First-principles data

We ran HSE06 on Pb2Cu2ZnO2S2 (space group I4/mmm, no. 139) and found that its calculated E_g is 1.42 eV.